| compound | space group | system | method | remark | result |
|---|---|---|---|---|---|
| α-quartz SiO2 | #154 | H(i)-F(O), charge 0, C1 symmetry, local vibrational mode: the 3rd highest of 4, mainly a stretch of Si-F, in a phonon gap | r2SCAN | - | fraction of the mode's kinetic energy localized on the defect's F atom 0.46; mode KE fraction on one Si (1.58 Å from defect F) 0.43; tilt of the defect F atom's oscillation direction away from the c-axis 48 degrees |
| dissociation of adsorbed RuOF2 into adsorbed RuF2 and O on Ru(0001) | - | - | harmonic transition-state theory on optB88-vdW//rev-vdW-DF2 | the same calculation in rev-vdW-DF2 missed its lab check on barriers; further bonds break past the saddle | log10(k_1/s⁻¹), forward step, T = 200 °C 9.8; log10(k_1/s⁻¹), forward step, T = 300 °C 10.4; log10(k_1/s⁻¹), forward step, T = 400 °C 10.8; log10 of the reverse rate coefficient in s⁻¹ per surface site at 300 °C, for unit coverages of the reacting species 5.2; log10 of the fraction of gas-phase collisions with the surface that lead to reaction at 300 °C 0.0 |
| substitutional tungsten (W_In) with additional hydrogen near the a-Al2O3/a-In3GaZn2O8 heterointerface | - | 0.3 Å from interface 1 on the amorphous In3GaZn2O8 side | r2SCAN | one site in one model; not checked against measurements | energy change on passivation, atoms exchanged with H2 molecules, Fermi level at midgap of amorphous In3GaZn2O8 (negative if exothermic) -0.40 eV |
| α-Al2O3 | #167 | point defect C(Al), charge 0, spin 1/2, about C3 symmetry, nucleus: Al with 6 O at 1.83 to 1.97 Å, 2.95 Å from the atom with the most spin, mean of 3 alike | HSE06 | the isotropic part lacks core polarization | ²⁷Al principal hyperfine constant A_ii (smallest in magnitude) 4.80 MHz; intermediate-magnitude principal component of A(²⁷Al) 5.22 MHz; aluminum-27 A-tensor principal value with the largest magnitude 7.93 MHz |
| H at an interstitial site in low-density amorphous InGaZnO4, ρ = 5.53 g cm⁻³ | - | charge: -1, H–Zn bonds: 1.68 Å, 1.88 Å, 2.06 Å, H to nearest O: 2.52 Å | r2SCAN | a learned potential made the glass; this method's wavenumbers just missed their lab check | highest harmonic wavenumber of H 1439 cm⁻¹; H Bader charge -0.48 e |
| pre-reactive complex for gas-phase ligand exchange between SiH3N(CH3)2 and BH3 to form SiH4 and BH2N(CH3)2 | - | multiplicity: singlet | PBE0-D3(BJ)//ωB97X-D3(BJ) | not checked against measurements | ΔH_298 with respect to the isolated reactants -138.5 kJ/mol |
| reaction NH* + O* → OH* + N* on Si-terminated C49-TiSi2(021) (axes a < c < b) | - | - | r²SCAN+rVV10//rev-vdW-DF2 | the same calculation in rev-vdW-DF2 missed its lab check; the barrier may be too low, as DFT didn't follow the whole path | activation barrier from reactants adsorbed at infinite separation 1.09 eV |
| gaseous WH2F | - | name: fluorodihydridotungsten | binary-encounter-Bethe (BEB) theory on Hartree-Fock orbitals with an ωB97M-V threshold | not checked against measurements; Hartree-Fock's electronic state may differ from DFT's | k_iz (Maxwellian, T_e = 2 eV) 2.2e-16 m³/s; k_iz (Maxwellian, T_e = 3 eV) 1.6e-15 m³/s; k_iz (Maxwellian, T_e = 5 eV) 1e-14 m³/s; k_iz (Maxwellian, T_e = 10 eV) 4.9e-14 m³/s |
| F-doped amorphous Ga-Zn-O (one F_O, Ga:Zn = 1:5) | - | fourfold O site in the pristine host with Ga at 1.87 Å and Zn at 2.02, 2.03 and 2.12 Å, E_F = E_C, ½F2 and ½O2 as references | HISS | a learned potential made the glass; not checked against measurements; one site in one model; the ion has left its site, so it's more like an interstitial near a neutral vacancy | E_f (q = -1) 0.13 eV |
| Si | #227 | recoil event initiated on the silicon sublattice, struck atom bonded to 4 Si, 14.3 eV transferred, single event, 144 atoms per cell, 0 K, initial momentum along [0.84 -0.49 -1], 15° off the direction to a bonded atom, Si lying 2.3 Å downrange at a lateral offset of 0.6 Å | r²SCAN molecular dynamics | - | PKA displacement at t = 36.8 fs 1.29 Å; PKA displacement at t = 56.94 fs 1.47 Å; PKA displacement at t = 84.88 fs 1.56 Å |
| bcc Ta | - | point defect Zr(Ta) | r2SCAN | the same calculation in PBEsol missed its lab check | elastic dipole P, with P_ij = P δ_ij (positive for expansion of the host) 5.0 eV |
| CH3 adsorbed on Mo(110) precovered with 5.3 CH3 per nm² | - | 1.12 nm² cell | rev-vdW-DF2 | - | minimum adsorbate–surface C–Mo distance 2.29 Å; largest C-H bond length inside the adsorbate 1.13 Å |